Computed values

compound  space group  functional  result
AgHfSi2O7  C2  DFT (r2SCAN)  Ag-site μ_spin magnitude (incl. SOC) 0.47 Bohr magnetons
Li3PuSe3  R-3  DFT (r2SCAN)  Pu-site μ_spin magnitude (incl. SOC) 4.65 Bohr magnetons
RbAcCoO4  P2_1/m  r2SCAN+U  Co-site μ_spin magnitude (incl. SOC) 2.93 Bohr magnetons; O-site μ_spin magnitude (incl. SOC) 0.38 Bohr magnetons
RbPuBr6  C2/m  r2SCAN+rVV10  Pu-site μ_spin magnitude (incl. SOC) 3.24 Bohr magnetons
Ti2CoPt2CuAl2  P-4m2  DFT (r2SCAN)  Co-site μ_spin magnitude (incl. SOC) 1.71 Bohr magnetons
ScHf4TaGe4  P4/m  DFT (r2SCAN)  Sc-site μ_spin magnitude (incl. SOC) 0.12 Bohr magnetons; total m_s (with SOC) 0.56 μB per formula unit
FeSn4  P4/mmm  DFT (r2SCAN)  Fe-site μ_spin magnitude (incl. SOC) 2.69 Bohr magnetons
MnCrI4  C2/m  r2SCAN+U+rVV10  Mn-site μ_spin magnitude (incl. SOC) 4.58 Bohr magnetons; Cr-site μ_spin magnitude (incl. SOC) 3.73 Bohr magnetons; total m_s (with SOC) 0.99 μB per formula unit
CaScPuO6  P-31c  DFT (r2SCAN)  Pu-site μ_spin magnitude (incl. SOC) 1.05 Bohr magnetons; total m_s (with SOC) 0.95 μB per formula unit
Pd9Pt2Sb  P4/mmm  DFT (r2SCAN)  Pd-site μ_spin magnitude (incl. SOC) 0.03 Bohr magnetons; Pt-site μ_spin magnitude (incl. SOC) 0.07 Bohr magnetons
Mn2Pd4AlSn  R-3m  DFT (r2SCAN)  Mn-site μ_spin magnitude (incl. SOC) 4.10 Bohr magnetons; total m_s (with SOC) 8.75 μB per formula unit
BaInNpBr6  P-31c  r2SCAN+U  Np-site μ_spin magnitude (incl. SOC) 3.65 Bohr magnetons; total m_s (with SOC) 3.88 μB per formula unit
Hf2Co3Cu4  Fmmm  DFT (r2SCAN)  Hf-site μ_spin magnitude (incl. SOC) 0.15 Bohr magnetons; Co-site μ_spin magnitude (incl. SOC) 1.50 Bohr magnetons; total m_s (with SOC) 3.45 μB per formula unit
cubic perovskite BaPaO3  -  DFT (r2SCAN)  Pa-site μ_spin magnitude (incl. SOC) 0.68 Bohr magnetons
Rb2UCl4F2  C2/m  r2SCAN+U  U-site μ_spin magnitude (incl. SOC) 1.50 Bohr magnetons; total m_s (with SOC) 1.90 μB per formula unit
FeRh2Pt5  Fmmm  DFT (r2SCAN)  Fe-site μ_spin magnitude (incl. SOC) 3.48 Bohr magnetons; Rh-site μ_spin magnitude (incl. SOC) 0.86 Bohr magnetons; Pt-site μ_spin magnitude (incl. SOC) 0.35 Bohr magnetons; total m_s (with SOC) 6.71 μB per formula unit